Relaxed structures from a DFT study of interstitial B at the C core of the 90° Shockley partial in SiC (F-43m)

They can include metastable forms and reference structures, such as a clean host or a free molecule. Learned potentials proposed many of the starting structures, and made any amorphous part.

The defect in the perfect supercell (BC288Si288, charge -3), relaxed in r2SCAN:
577
Lattice="16.0065 -15.0911 0 16.0065 15.0911 0 0 0 12.3218" pbc="T T T"
C 15.998 -13.208 0.007
Si 17.775 -12.576 0.009
C 12.444 -10.692 0.004
C 17.757 -10.691 0.021
Si 14.221 -10.064 0.007
Si 19.53 -10.06 0.029
C 8.892 -8.175 0.002
C 14.221 -8.176 0.007
C 19.533 -8.173 0.028
Si 10.668 -7.546 0.002
Si 15.999 -7.548 0.01
Si 21.305 -7.533 0.031
C 10.669 -5.659 0.003
C 16.002 -5.661 0.005
C 21.328 -5.65 0.019
Si 7.113 -5.029 0.002
Si 12.448 -5.029 0.003
Si 17.782 -5.032 0.007
Si 23.116 -5.044 0.002
C 23.117 -3.151 0.002
C 7.113 -3.142 0.003
C 17.783 -3.145 0.001
C 28.455 -3.147 -0.001
Si 3.554 -2.515 0.003
Si 8.892 -2.51 0.003
Si 19.562 -2.517 0.002
C 3.551 -0.631 0.005
C 8.889 -0.624 0
C 30.23 -0.631 0.002
Si 5.329 0.002 0.006
C 5.319 1.882 0.01
C 26.674 1.882 0.001
Si 7.092 2.518 0.022
Si 28.452 2.512 0.004
Si 24.899 5.03 0.002
C 8.893 6.944 0.044
Si 21.345 7.547 0
Si 10.669 7.556 0.014
C 10.668 9.436 0.002
C 21.343 9.433 0.001
Si 17.785 10.06 -0.001
C 17.784 11.946 0.002
Si 14.225 12.573 -0.001
Si 16.001 15.089 0.004
C 7.046 4.382 0.069
Si 15.11 -12.578 1.547
Si 11.556 -10.063 1.543
C 11.556 -8.175 1.544
Si 8.003 -7.546 1.541
Si 13.334 -7.546 1.547
C 8.003 -5.658 1.542
C 13.336 -5.661 1.543
Si 9.781 -5.027 1.544
Si 15.114 -5.032 1.544
Si 25.782 -5.033 1.541
C 4.446 -3.144 1.543
C 9.78 -3.142 1.541
C 15.116 -3.146 1.539
C 20.448 -3.141 1.546
C 25.785 -3.146 1.541
Si 6.224 -2.512 1.544
Si 11.558 -2.512 1.536
Si 16.895 -2.517 1.54
Si 22.23 -2.52 1.542
Si 27.563 -2.52 1.539
C 0.885 -0.631 1.544
C 6.221 -0.628 1.545
C 11.558 -0.624 1.529
C 16.897 -0.631 1.534
C 22.23 -0.632 1.54
C 27.563 -0.632 1.541
Si 2.663 0 1.546
Si 8 0.003 1.543
Si 13.338 0.004 1.529
Si 18.676 -0.002 1.537
Si 24.008 -0.006 1.538
Si 29.342 -0.003 1.543
C 7.998 1.884 1.547
C 13.338 1.888 1.518
C 18.678 1.884 1.533
C 24.009 1.883 1.539
C 29.339 1.883 1.544
Si 9.77 2.534 1.522
Si 15.117 2.515 1.525
Si 20.455 2.512 1.536
Si 25.787 2.513 1.542
C 9.755 4.413 1.498
C 15.121 4.4 1.521
C 20.459 4.399 1.535
C 25.786 4.399 1.542
Si 11.54 5.03 1.505
Si 16.899 5.029 1.529
Si 22.235 5.03 1.539
C 11.561 6.915 1.538
C 16.903 6.916 1.535
C 22.234 6.916 1.54
Si 13.338 7.541 1.533
Si 18.679 7.545 1.538
C 13.338 9.429 1.536
C 18.676 9.432 1.54
Si 15.116 10.057 1.537
Si 20.453 10.061 1.541
C 15.115 11.945 1.54
Si 16.893 12.575 1.542
C 15.103 -10.692 1.552
C 20.422 -10.688 1.569
Si 16.879 -10.062 1.558
C 16.88 -8.175 1.556
C 22.215 -8.171 1.562
Si 18.657 -7.545 1.561
Si 23.999 -7.537 1.561
C 18.666 -5.657 1.552
C 24 -5.654 1.552
Si 20.446 -5.027 1.553
C 2.658 1.885 1.55
Si 4.435 2.518 1.552
Si 6.193 5.028 1.582
C 12.452 4.399 3.043
C 16 -13.206 3.087
Si 17.778 -12.576 3.091
C 12.442 -10.691 3.086
C 17.771 -10.69 3.098
Si 14.22 -10.062 3.091
Si 19.548 -10.059 3.104
C 8.891 -8.175 3.082
C 14.22 -8.175 3.089
C 19.551 -8.172 3.1
Si 10.669 -7.545 3.085
Si 15.997 -7.547 3.092
Si 21.332 -7.545 3.099
C 10.669 -5.659 3.083
C 16 -5.659 3.087
C 21.334 -5.657 3.094
Si 7.115 -5.028 3.083
Si 12.447 -5.032 3.081
Si 17.78 -5.03 3.089
Si 23.115 -5.031 3.089
C 7.113 -3.142 3.083
C 12.448 -3.145 3.076
C 17.782 -3.144 3.083
C 23.117 -3.144 3.086
C 28.454 -3.147 3.08
Si 3.557 -2.514 3.083
Si 8.891 -2.514 3.082
Si 14.227 -2.516 3.077
Si 19.561 -2.515 3.085
Si 24.896 -2.519 3.08
C 3.554 -0.628 3.086
C 8.892 -0.628 3.082
C 14.23 -0.632 3.068
C 19.563 -0.629 3.079
C 24.896 -0.631 3.081
C 30.232 -0.631 3.082
Si 5.333 0.003 3.086
Si 10.671 0.004 3.071
Si 16.008 -0.002 3.071
Si 21.341 -0.004 3.079
Si 26.675 -0.003 3.082
C 5.331 1.888 3.09
C 10.671 1.887 3.058
C 16.012 1.883 3.064
C 21.343 1.883 3.078
C 26.674 1.884 3.082
Si 7.111 2.521 3.089
Si 12.45 2.515 3.057
Si 17.789 2.514 3.07
Si 23.121 2.513 3.08
Si 28.451 2.512 3.083
C 7.106 4.405 3.106
C 17.797 4.4 3.066
C 23.122 4.4 3.079
Si 8.889 5.03 3.052
Si 14.231 5.028 3.059
Si 19.571 5.03 3.073
Si 24.897 5.028 3.081
C 8.886 6.916 3.09
C 14.234 6.914 3.071
C 19.57 6.916 3.077
Si 10.668 7.54 3.075
Si 16.01 7.544 3.074
Si 21.345 7.545 3.079
C 10.668 9.429 3.079
C 16.008 9.431 3.078
C 21.344 9.432 3.081
Si 12.447 10.055 3.077
Si 17.785 10.06 3.08
C 17.785 11.947 3.082
Si 14.226 12.573 3.081
Si 16.003 15.09 3.084
Si 15.112 -12.577 4.628
C 15.109 -10.691 4.631
C 20.448 -10.687 4.641
Si 11.556 -10.061 4.627
Si 16.887 -10.061 4.636
C 11.555 -8.175 4.625
C 16.887 -8.174 4.633
C 22.226 -8.173 4.638
Si 8.004 -7.544 4.623
Si 13.332 -7.547 4.626
Si 18.666 -7.546 4.636
C 8.003 -5.658 4.623
C 13.334 -5.659 4.624
C 18.668 -5.659 4.631
C 24.007 -5.664 4.628
Si 9.78 -5.03 4.623
Si 15.113 -5.03 4.626
Si 20.449 -5.032 4.632
Si 25.786 -5.035 4.62
C 4.447 -3.142 4.623
C 9.781 -3.144 4.623
C 15.115 -3.145 4.62
C 20.449 -3.145 4.626
C 25.786 -3.147 4.62
Si 6.224 -2.512 4.623
Si 11.561 -2.517 4.617
Si 16.894 -2.515 4.621
Si 22.23 -2.521 4.626
Si 27.566 -2.519 4.621
C 0.887 -0.629 4.625
C 6.224 -0.626 4.626
C 11.564 -0.637 4.606
C 16.895 -0.629 4.615
C 22.23 -0.633 4.622
C 27.564 -0.632 4.621
Si 2.666 0.002 4.626
Si 8.004 0.005 4.625
Si 13.342 -0.005 4.606
Si 18.674 0 4.618
Si 24.009 -0.004 4.622
Si 29.342 -0.003 4.622
C 2.665 1.887 4.63
C 8.005 1.89 4.626
C 13.35 1.878 4.593
C 18.677 1.886 4.613
C 24.008 1.883 4.62
C 29.34 1.884 4.625
Si 4.445 2.518 4.633
Si 9.788 2.513 4.6
Si 15.126 2.513 4.602
Si 20.455 2.514 4.617
Si 25.785 2.511 4.621
C 9.791 4.398 4.577
C 15.145 4.398 4.588
C 20.457 4.401 4.615
C 25.785 4.399 4.623
Si 6.223 5.033 4.645
Si 11.574 5.026 4.583
Si 16.913 5.03 4.603
Si 22.233 5.029 4.618
C 11.566 6.911 4.605
C 16.907 6.917 4.611
C 22.234 6.916 4.62
Si 8.002 7.54 4.629
Si 13.344 7.541 4.612
Si 18.681 7.546 4.616
C 13.34 9.429 4.617
C 18.678 9.433 4.619
Si 15.119 10.059 4.619
Si 20.455 10.063 4.622
C 15.117 11.946 4.62
Si 16.895 12.576 4.622
Si 10.679 -0.011 6.145
C 10.691 1.863 6.128
C 16.011 1.886 6.148
Si 12.468 2.505 6.131
C 12.52 4.389 6.088
C 17.796 4.402 6.149
Si 8.904 5.021 6.108
Si 14.273 5.029 6.123
C 14.251 6.915 6.144
Si 10.685 7.547 6.145
C 16.003 -13.205 6.167
Si 17.783 -12.575 6.171
C 12.444 -10.692 6.166
C 17.78 -10.689 6.175
Si 14.221 -10.062 6.168
Si 19.562 -10.062 6.183
C 8.891 -8.175 6.163
C 14.22 -8.175 6.168
C 19.556 -8.175 6.175
Si 21.336 -7.55 6.177
Si 10.667 -7.547 6.164
Si 15.999 -7.546 6.171
C 10.669 -5.659 6.164
C 16.001 -5.659 6.167
C 21.338 -5.663 6.172
Si 7.114 -5.028 6.163
Si 12.447 -5.03 6.165
Si 17.781 -5.031 6.169
Si 23.12 -5.044 6.172
C 23.12 -3.154 6.167
C 7.114 -3.141 6.164
C 12.448 -3.145 6.16
C 17.781 -3.144 6.163
C 28.456 -3.147 6.16
Si 3.557 -2.512 6.164
Si 8.892 -2.511 6.164
Si 14.227 -2.517 6.158
Si 19.56 -2.516 6.164
Si 24.899 -2.524 6.165
C 3.558 -0.626 6.166
C 8.894 -0.625 6.163
C 14.229 -0.632 6.152
C 19.562 -0.629 6.159
C 24.897 -0.635 6.161
C 30.232 -0.63 6.163
Si -0.002 0 6.165
Si 5.337 0.007 6.168
Si 16.007 0 6.154
Si 21.342 -0.003 6.161
Si 26.674 -0.006 6.161
C 5.337 1.891 6.172
C 21.342 1.884 6.158
C 26.674 1.883 6.162
Si 7.119 2.523 6.172
Si 17.788 2.516 6.152
Si 23.119 2.512 6.159
Si 28.452 2.513 6.165
C 7.122 4.408 6.187
C 23.121 4.399 6.16
Si 19.57 5.03 6.155
Si 24.898 5.03 6.164
C 8.901 6.905 6.166
C 19.569 6.917 6.158
Si 16.02 7.547 6.152
Si 21.346 7.547 6.161
C 10.671 9.43 6.157
C 16.013 9.434 6.158
C 21.344 9.434 6.162
Si 12.451 10.056 6.16
Si 17.789 10.063 6.16
C 17.787 11.95 6.162
Si 14.227 12.574 6.16
C 9.911 4.327 7.502
Si 11.692 5.031 7.619
Si 15.112 -12.578 7.706
C 15.109 -10.691 7.708
C 20.453 -10.688 7.724
Si 11.555 -10.063 7.704
Si 16.888 -10.062 7.713
C 11.556 -8.175 7.706
C 16.886 -8.176 7.71
C 22.219 -8.178 7.721
Si 8.002 -7.546 7.702
Si 13.334 -7.546 7.708
Si 18.665 -7.548 7.713
C 8.003 -5.658 7.704
C 13.335 -5.66 7.705
C 18.668 -5.66 7.708
C 24.013 -5.683 7.715
Si 25.792 -5.051 7.707
Si 9.781 -5.028 7.705
Si 15.114 -5.031 7.705
Si 20.449 -5.032 7.71
C 25.787 -3.157 7.702
C 4.448 -3.141 7.704
C 9.781 -3.142 7.704
C 15.115 -3.144 7.701
C 20.449 -3.145 7.704
Si 6.226 -2.508 7.706
Si 11.559 -2.516 7.7
Si 16.893 -2.515 7.702
Si 22.231 -2.524 7.707
Si 27.563 -2.525 7.701
C 0.889 -0.628 7.705
C 6.225 -0.622 7.708
C 11.562 -0.631 7.695
C 16.895 -0.629 7.697
C 22.23 -0.635 7.701
C 27.564 -0.635 7.701
Si 2.667 0.004 7.707
Si 8.004 0.01 7.707
Si 13.341 -0.002 7.691
Si 18.674 0 7.698
Si 24.008 -0.007 7.701
Si 29.342 -0.003 7.704
C 2.665 1.888 7.71
C 8.011 1.901 7.713
C 13.346 1.88 7.68
C 18.675 1.886 7.695
C 24.008 1.882 7.7
C 29.341 1.883 7.704
Si 4.446 2.521 7.715
Si 9.803 2.483 7.66
Si 15.123 2.516 7.688
Si 20.453 2.513 7.697
Si 25.786 2.512 7.703
C 15.139 4.403 7.679
C 20.456 4.401 7.697
C 25.785 4.399 7.703
Si 6.233 5.032 7.744
Si 16.91 5.032 7.689
Si 22.233 5.03 7.701
C 11.606 6.93 7.652
C 16.906 6.919 7.695
C 22.233 6.917 7.701
Si 7.987 7.521 7.701
Si 18.681 7.548 7.698
Si 13.367 7.556 7.681
C 13.35 9.438 7.698
C 18.678 9.434 7.7
Si 15.123 10.064 7.7
Si 20.455 10.063 7.702
C 15.12 11.95 7.701
Si 16.897 12.578 7.703
Si 9.789 5.219 9.024
C 16 -13.207 9.247
C 12.444 -10.692 9.245
Si 14.222 -10.062 9.249
C 8.891 -8.175 9.243
C 14.222 -8.176 9.248
Si 10.669 -7.545 9.246
Si 16 -7.548 9.25
C 10.669 -5.659 9.245
C 16.002 -5.66 9.247
C 21.333 -5.659 9.248
Si 7.115 -5.027 9.245
Si 12.447 -5.031 9.244
Si 17.781 -5.032 9.248
C 23.119 -3.158 9.244
C 28.454 -3.151 9.24
C 7.114 -3.141 9.245
C 12.448 -3.144 9.242
C 17.782 -3.145 9.243
Si 3.558 -2.511 9.245
Si 8.891 -2.512 9.243
Si 14.227 -2.514 9.241
Si 19.562 -2.517 9.244
Si 24.896 -2.529 9.242
C 3.556 -0.625 9.247
C 8.892 -0.625 9.245
C 14.228 -0.629 9.235
C 19.562 -0.63 9.239
C 24.897 -0.637 9.241
C 30.231 -0.632 9.243
Si 5.334 0.011 9.249
Si 10.671 0.004 9.235
Si 16.006 0 9.236
Si 21.341 -0.005 9.239
Si 26.675 -0.006 9.243
C 10.674 1.894 9.224
C 16.008 1.887 9.232
C 21.342 1.883 9.238
C 26.674 1.882 9.242
Si 12.468 2.511 9.224
Si 17.787 2.516 9.235
Si 23.121 2.513 9.241
Si 28.451 2.511 9.243
C 12.508 4.38 9.207
C 17.792 4.402 9.234
C 23.121 4.399 9.24
Si 14.26 5.027 9.227
Si 19.568 5.031 9.238
Si 24.897 5.028 9.242
C 14.239 6.918 9.234
C 19.568 6.918 9.239
Si 10.71 7.487 9.243
Si 16.014 7.548 9.236
Si 21.344 7.546 9.241
C 10.671 9.402 9.239
C 16.013 9.434 9.239
C 21.344 9.433 9.242
Si 12.447 10.05 9.239
Si 17.788 10.063 9.241
C 17.787 11.949 9.243
Si 14.225 12.572 9.242
Si 16.003 15.089 9.245
Si 17.779 -12.576 9.251
C 17.773 -10.691 9.252
Si 19.554 -10.063 9.267
C 19.545 -8.177 9.252
Si 21.319 -7.543 9.266
Si 23.121 -5.054 9.258
C 5.334 1.897 9.254
Si 7.112 2.546 9.261
C 7.043 4.421 9.322
C 8.848 6.877 9.266
B 8.197 5.268 10.046
Si 11.564 5.072 10.714
Si 15.111 -12.579 10.788
C 15.107 -10.693 10.789
C 20.401 -10.687 10.824
Si 11.557 -10.062 10.786
Si 16.885 -10.064 10.794
C 11.557 -8.176 10.786
C 16.884 -8.176 10.792
C 22.148 -8.149 10.823
Si 8.004 -7.544 10.784
Si 13.334 -7.547 10.787
Si 18.664 -7.549 10.797
C 8.003 -5.658 10.784
C 13.335 -5.66 10.785
C 18.668 -5.661 10.79
C 24 -5.697 10.79
Si 25.775 -5.059 10.779
Si 9.78 -5.029 10.784
Si 15.114 -5.031 10.787
Si 20.449 -5.033 10.792
C 25.784 -3.16 10.78
C 4.445 -3.143 10.785
C 9.781 -3.142 10.784
C 15.116 -3.145 10.781
C 20.449 -3.145 10.784
Si 6.222 -2.512 10.784
Si 11.559 -2.511 10.781
Si 16.895 -2.516 10.781
Si 22.23 -2.524 10.782
Si 27.561 -2.525 10.781
C 0.885 -0.63 10.785
C 6.221 -0.627 10.787
C 11.559 -0.625 10.775
C 16.895 -0.63 10.777
C 22.23 -0.634 10.78
C 27.563 -0.636 10.781
Si 2.663 0.001 10.787
Si 7.997 0.007 10.785
Si 13.339 0 10.775
Si 18.674 -0.002 10.778
Si 24.009 -0.006 10.781
Si 29.34 -0.006 10.782
C 2.657 1.884 10.791
C 7.989 1.891 10.791
C 13.342 1.883 10.77
C 18.676 1.885 10.775
C 24.009 1.882 10.78
C 29.339 1.883 10.785
Si 4.433 2.526 10.797
Si 9.759 2.512 10.761
Si 15.119 2.517 10.771
Si 20.455 2.514 10.778
Si 25.785 2.51 10.781
C 9.718 4.41 10.766
C 15.132 4.403 10.774
C 20.456 4.4 10.778
C 25.786 4.399 10.783
Si 16.904 5.032 10.777
Si 22.232 5.028 10.78
C 11.586 6.947 10.811
C 16.903 6.918 10.777
C 22.233 6.916 10.781
Si 7.954 7.453 10.828
Si 18.678 7.546 10.779
Si 13.354 7.554 10.784
C 13.346 9.437 10.778
C 18.678 9.432 10.781
Si 15.12 10.063 10.779
Si 20.454 10.063 10.783
C 15.118 11.948 10.782
Si 16.895 12.576 10.783
Si 6.181 5.054 10.852
C 12.448 -3.143 12.32
Si 14.227 -2.516 12.32
Si 24.896 -2.525 12.32
C 14.229 -0.631 12.315
C 19.563 -0.631 12.319
C 24.897 -0.635 12.321
Si 10.666 0.01 12.311
Si 16.007 0 12.316
Si 21.343 -0.004 12.32
Si 26.674 -0.006 12.32
C 10.662 1.903 12.3
C 16.01 1.885 12.311
C 21.343 1.883 12.318
Si 12.444 2.527 12.299
Si 17.788 2.514 12.315
Si 23.12 2.511 12.319
C 12.437 4.409 12.284
C 17.793 4.4 12.315
C 23.122 4.399 12.32
Si 14.224 5.032 12.303
Si 19.568 5.029 12.318
Si 8.793 5.075 12.276
C 14.239 6.916 12.318
C 19.568 6.916 12.319
Si 16.012 7.544 12.318
C 16.009 9.431 12.319
Si 12.446 10.058 12.319
